Simulation summary

Within PBEsol, the B2 FeCo (110) surface (t_film = 5.9 Å) is found to have a surface energy σ of 2.65 J/m².
Within PBE, the 1T-palladium ditelluride (11-20) surface (t_film = 8.1 Å) is found to have a surface energy σ of 0.57 J/m².
Within PET-MAD-S 1.6 (machine-learned potential), the rhombohedral Al2CS (11-20) surface (#160) (t_film = 5.1 Å) is found to have a surface energy σ of 1.41 J/m².
the orthorhombic PtSn4 (001) surface (#68) (t_film = 9.8 Å) was studied in PBEsol (remark: doubtful: it includes the strain energy of another functional's geometry), where its surface energy σ equals 0.80 J/m².
Within PET-OMat-S (machine-learned potential), the (100) surface of CuBiOTe (P4/nmm) (6.0 Å film) is found to have a surface energy σ of 0.37 J/m².
Within PBEsol, a (001)-oriented surface of monoclinic indium sesquioxide (In2O3) (#15) (t_film = 5.3 Å) is found to have a surface energy σ of 0.70 J/m².
The (001) surface of Fe4Co (I4/mmm) (14.1 Å film) was studied in r²SCAN+rVV10 (remark: doubtful: it includes the strain energy of another functional's geometry), where its surface energy σ equals 2.98 J/m².
Experimentally, SiO2 (phase not stated) has a mean surface energy of 0.307 J/m² (silica). Within PBE, a (100)-oriented surface of stishovite (silicon(IV) oxide) (t_film = 10.6 Å) is found to have a surface energy σ of 0.98 J/m².
the trigonal Co2PtSi6 (10-10) surface (#164) (t_film = 6.6 Å) was studied in PBEsol, where its surface energy σ equals 1.86 J/m².
The (010) surface of Mg3ZnIn2 (P-62m) (14.9 Å film) was studied in PBE, where its surface energy σ equals 0.55 J/m².
Within MACE-MPA-0 (machine-learned potential), the orthorhombic FePtNi2 (110) surface (#74) (t_film = 4.2 Å) is found to have a surface energy σ of 1.67 J/m².
Within PBE, the monoclinic K5Cl3Br2 (100) surface (#12) (t_film = 13.3 Å) is found to have a surface energy σ of 0.29 J/m².
As measured, VC (Fm-3m) has a mean surface energy of 1.35 J/m². Within r2SCAN, a (11-20)-oriented surface of hexagonal vanadium(IV) carbide (VC) (#187) (t_film = 5.6 Å) (remark: doubtful: it includes the strain energy of another functional's geometry) is found to have a surface energy σ of 2.82 J/m².
The (10-10) surface of Co2NiSi6 (P-3m1) (6.5 Å film) was studied in PBE (remark: doubtful: it includes the strain energy of another functional's geometry), where its surface energy σ equals 1.81 J/m².
Within PET-OMAD-S (machine-learned potential), the tetragonal HgTeWO6 (100) surface (#113) (t_film = 5.3 Å) is found to have a surface energy σ of 0.42 J/m².
The (11-20) surface of Li4PCl (R-3m) (6.3 Å film) was studied in PBE (remark: doubtful: it includes the strain energy of another functional's geometry), where its surface energy σ equals 0.41 J/m².
In the lab, HfC (phase not stated) shows a mean surface energy of 1.825 J/m² (1773 K, multiphase equilibrium). Within PBE, the rock-salt hafnium(IV) carbide (001) surface (t_film = 20.7 Å) is found to have a surface energy σ of 1.90 J/m².
the trigonal CdHg2S3 (11-20) surface (#156) (t_film = 6.2 Å) was studied in LDA (remark: doubtful: it includes the strain energy of another functional's geometry), where its surface energy σ equals 0.45 J/m².
the NaCl-type potassium hydride (110) surface (t_film = 15.9 Å) was studied in vdW-DF-C09, where its surface energy σ equals 0.44 J/m².
Within SevenNet-l3i5 (machine-learned potential), the monoclinic Mg3Zn2O5 (100) surface (#12) (t_film = 8.6 Å) is found to have a surface energy σ of 2.18 J/m².
Within r2SCAN, the orthorhombic HfTa2Nb2C5 (010) surface (#44) (t_film = 4.5 Å) is found to have a surface energy σ of 1.82 J/m².
Within PBEsol, the (010) surface of CdBiS2Br (C2/m) (6.0 Å film) is found to have a surface energy σ of 0.55 J/m².
the orthorhombic GeSiO4 (010) surface (#31) (t_film = 17.3 Å) was studied in PBEsol, where its surface energy σ equals 0.89 J/m².
Within PET-OMat-S (machine-learned potential), the monoclinic TiWNi4 (100) surface (#12) (t_film = 15.7 Å) is found to have a surface energy σ of 2.44 J/m².
Within LDA, the rhombohedral Si2CGe (11-20) surface (#160) (t_film = 6.6 Å) (remark: doubtful: the cell, or its vacuum, may be too small for this result) is found to have a surface energy σ of 0.84 J/m².
the orthorhombic PdNiGeSi (110) surface (#25) (t_film = 7.0 Å) was studied in r2SCAN (remark: doubtful: it includes the strain energy of another functional's geometry), where its surface energy σ equals 0.82 J/m².
The (110) surface of wilkmanite (Ni3Se4) (C2/m) (3.5 Å film) was studied in PBE, where its surface energy σ equals 0.34 J/m².
the cubic RuAl2Co (110) surface (#225) (t_film = 8.2 Å) was studied in MACE-MPA-0 (machine-learned potential), where its surface energy σ equals 2.22 J/m².
Within LDA, the wurtzite cadmium(II) sulfide (11-20) surface (#186) (t_film = 12.6 Å) is found to have a surface energy σ of 0.55 J/m².
Within RPBE, the trigonal Hg2SSe (11-20) surface (#156) (t_film = 8.5 Å) (remark: doubtful: it includes the strain energy of another functional's geometry) is found to have a surface energy σ of 0.06 J/m².
Within LDA, the rhombohedral In2Ga2AlP5 (11-20) surface (#160) (t_film = 6.0 Å) (remark: doubtful: it includes the strain energy of another functional's geometry) is found to have a surface energy σ of 0.92 J/m².
Within PBEsol, the (11-20) surface of WC-type NbN (P-6m2) (4.4 Å film) is found to have a surface energy σ of 3.25 J/m².